Simulation summary

zincblende GaP ((001) plane strained biaxially by -2%) was studied in PET-OMat-S (machine-learned potential), where its strain-induced change in total energy equals 7.173 meV atom⁻¹ and its mean biaxial stress (tension positive) equals -2.777 GPa.
Within PET-MAD-S 1.6 (machine-learned potential), a sheet of Bi2Te2Se (+1.6% biaxial strain in its plane) is found to have a strain-induced change in total energy of 3.220 meV atom⁻¹ and a mean in-plane 2D stress (positive = tensile) of 0.959 N/m.
GeSi11 in Cm ((001) plane strained biaxially by -0.8%) was studied in Tersoff (force field), where its strain-induced change in total energy equals 1.451 meV atom⁻¹ and its mean biaxial stress (tension positive) equals -1.444 GPa.
MgZn5O6 in Cm (-3% uniaxial strain parallel to [100]) was studied in rigid-ion Morse (force field), where its strain-induced change in total energy equals 3.020 meV atom⁻¹ and its uniaxial normal stress (compression negative) equals -2.569 GPa.
SiGe in P-3m1 (-4.5% uniaxial strain parallel to [0001]) was studied in Tersoff (force field), where its strain-induced change in total energy equals 22.83 meV atom⁻¹ and its uniaxial normal stress (compression negative) equals -7.620 GPa.
Hf3Ti2Ga3 in P63/mcm ((0001) plane strained biaxially by -1.2%) was studied in PET-OMAD-S (machine-learned potential), where its strain-induced change in total energy equals 4.369 meV atom⁻¹ and its mean biaxial stress (tension positive) equals -3.393 GPa.
MgSn3O4 in Cm (+1.2% uniaxial strain parallel to [001]) was studied in SevenNet-l3i5+D3(BJ) (machine-learned potential) (remark: doubtful: it relaxed to a cell whose proportions differ from the given one's by over 8%), where its strain-induced change in total energy equals -0.801 meV atom⁻¹ and its uniaxial normal stress (compression negative) equals 0.271 GPa.
Sr3ZrTi2O9 in P4/mmm (under biaxial strain of +2% in the (110) plane, other dimensions fixed) was studied in r²SCAN, where its strain-induced change in total energy equals 12.27 meV atom⁻¹ and its mean biaxial stress (tension positive) equals 7.712 GPa.
Within PET-OMAD-S (machine-learned potential), β-LiAl in Fd-3m (+1% uniaxial strain parallel to [001]) is found to have a strain-induced change in total energy of 0.201 meV atom⁻¹ and a uniaxial normal stress (compression negative) of 0.411 GPa.
Within SevenNet-l3i5 (machine-learned potential), ScAlSi2O7 in C2 (under biaxial strain of +1.5% in the (100) plane, other dimensions fixed) is found to have a strain-induced change in total energy of 5.214 meV atom⁻¹ and a mean biaxial stress (tension positive) of 5.071 GPa.
Within SevenNet-l3i5+D3(BJ) (machine-learned potential), a 2D slab of BiSbSe3 (biaxial in-plane strain ε = +1.2%) is found to have a strain-induced change in total energy of 1.679 meV atom⁻¹ and a mean in-plane 2D stress (positive = tensile) of 0.773 N/m.
Within PET-MAD-S 1.6 (machine-learned potential), SnGeO4 in P21/c ((001) plane strained biaxially by +0.8%) is found to have a strain-induced change in total energy of 1.841 meV atom⁻¹ and a mean biaxial stress (tension positive) of 3.682 GPa.
elpasolite Cs2LiYCl6 in Fm-3m (uniaxial [110] strain of +2%, laterally clamped) was studied in r²SCAN, where its strain-induced change in total energy equals 1.397 meV atom⁻¹ and its uniaxial normal stress (compression negative) equals 0.745 GPa.
InGa7PAs7 in Cm ((001) plane strained biaxially by +3%) was studied in MACE-MPA-0+D3(BJ) (machine-learned potential), where its strain-induced change in total energy equals 15.16 meV atom⁻¹ and its mean biaxial stress (tension positive) equals 3.334 GPa.
Within r²SCAN, InBSb2 in P-4m2 ((001) plane strained biaxially by +1%) is found to have a strain-induced change in total energy of 1.517 meV atom⁻¹ and a mean biaxial stress (tension positive) of 0.994 GPa.
Hf2ZrTiO8 in P-42m (-2.4% biaxial strain in the (001) plane) was studied in MACE-MPA-0 (machine-learned potential), where its strain-induced change in total energy equals 17.81 meV atom⁻¹ and its mean biaxial stress (tension positive) equals -11.12 GPa.